Formula, Space group, System, Functional, Remark, Result
subsurface O migration toward the (10-10) surface of Ru, -, "subsurface (up to 2.15 Å deep) → surface, most stable site of each, for the weakest-bound O at 4.3 atoms/nm² (3/cell), others still adsorbed", RPBE on rescaled rev-vdW-DF2 geometries, not checked against measurements; the saddle leads to a state with another adatom moved, overall activation barrier Ea (not ZPE-corrected) 0.00 eV
amorphous GaZnO_x (Ga/Zn = 5/1), -, "O atom (bonded to 3 Ga at 1.87 to 2.06 Å), defect-free, melt-quenched sample 3", HSE06 on r²SCAN geometries, such values missed their lab check; a learned potential made the glass, ¹⁷O quadrupole coupling C_Q (eQV_zz/h) 5.17 MHz
quartz (SiO2), "P3221, #154", "boron–hafnium defect pair (B(Si)–Hf(Si)), charge 0, spin 1/2, about C1 symmetry, nucleus: Si with 4 O at 1.60 to 1.65 Å, 3.02 Å from the atom with the most spin", DD-PBE0 on HSE06 geometries, -, integrated spin magnetization in the atom's Voronoi volume -0.002 electrons
cubic TiC, "Fm-3m, #225", "oxygen in an interstitial position, energetically most favorable site, O dislodges C and takes its place, 6 Ti and 1 C around O, host C moved off regular sites, for H2O decomposing to dissolved O and free H2", r2SCAN, not checked against measurements, energy of solution ΔE_sol (ZPE not included) 1.34 eV; dissolution energy including zero-point vibrational energy 1.11 eV
4H-SiC, -, "magnesium–scandium defect pair (Mg(Si)–Sc(Si)), 4H polytype, charge -1, Cs symmetry, local vibrational mode: the 2nd highest of 3, mostly of atoms other than the defect's Mg, in a phonon gap", PBEsol at r²SCAN's lattice, "its lab check passed, but had no case like this; the ground state's spin is unsure", wave number within the harmonic approximation 664 cm⁻¹
amorphous InZnO_x (In/Zn = 5/1), -, "In atom (bonded to 6 O at 2.16 to 2.39 Å), defect-free, melt-quenched sample 4", HSE06 on r²SCAN geometries, "such values missed their lab check, which had only other elements; a learned potential made the glass", ¹¹⁵In nuclear quadrupole coupling constant (C_Q) 156 MHz
cubic Ir, "Fm-3m, #225", "germanium atoms randomly occupying iridium lattice sites, 12.0 defects per 100 lattice sites", PBEsol, -, DOS at EF 0.86 states/(eV atom)
GaN, -, "manganese–vacancy defect pair (Mn(Ga)–Vac(Ga)), charge -3, spin 2, about Cs symmetry, nucleus: Ga with 4 N at 1.92 to 1.96 Å, 3.19 Å from the atom with the most spin, mean of 2 alike", r²SCAN on HSE06 geometries, may be spin-contaminated; the isotropic part lacks core polarization; in a test radical the isotropic part was over 25% off the all-electron value, A_iso(⁶⁹Ga) 10.7 MHz; ⁶⁹Ga anisotropic hyperfine parameter b (A∥ = a + 2b) 0.66 MHz
intermediate in the aqueous cleavage of the Si-O bond of Si(OH)2-O in the ring Si(OH)2O(SiH2O) (a cluster model of strained SiO2) by HF with HCl, -, "3 further explicit waters, etchant at 1 mol/L, its parts already together, associative path; at this point: adduct", ωB97M-V/SMD//B3LYP-D4, a structure keeps a stray imaginary mode, "bond order (Wiberg) of the Si–O linkage to the departing fragment 0.66; q_IAO(central Si) 1.93 e; partial charge on the leaving oxygen from intrinsic atomic orbital analysis -1.05 e; WBI(Si–F, new bond) 0.54"
"InAlP2 (P-4m2) with Si replacing 6.25% of the P atoms, i.e. 1.4×10²¹ Si atoms per cm³", -, "ordered alloy, neutral dopants in a periodic supercell, undoped r2SCAN lattice parameters, without SOC", TASK on r²SCAN geometries, not checked against measurements, "VBM energy of the doped crystal relative to the pristine VBM, after alignment at the host cores 0.324 eV; retained spectral weight at the valence band maximum (VBM) 78 %; Si character of the VBM 12 %; EC(doped) − EC(undoped) with the host cores aligned 0.055 eV; unfolded spectral weight of the conduction band minimum 99 %; Si contribution to the conduction band minimum 1.4 %"
otherwise clean Si0.5Ge0.5(001)-(2×1) coherently strained to Si (−2.0% strain), -, "reaction SiHCl2* → SiHCl* + Cl* (decomposition of an adsorbed fragment; the group's Cl moves to a surface Si atom that is three or more bonds from its site, and its Si atom bonds to a surface Si atom that is two bonds from its site) at the two atoms of one dimer (Si-SiHCl2 and Si-H), 2.36 nm² slab cell", r²SCAN+rVV10, "a state with two lone dangling bonds may have a lower, spin-polarized form; one random arrangement of the alloy", ΔE_ZPE of the reaction 0.01 eV
cubic BAs, -, "arsenic–arsenic defect pair (As(B)–As(B)), ground-state configuration in each charge state", HSE06, not checked against measurements, "lowest eigenvalue of the elastic dipole tensor in charge state 0 (positive for lattice expansion) 21.7 eV; intermediate principal elastic dipole component, charge 0 (sign convention: positive = expansive) 31.3 eV; largest principal value of the elastic dipole tensor in charge state 0 (positive for lattice expansion) 37.7 eV"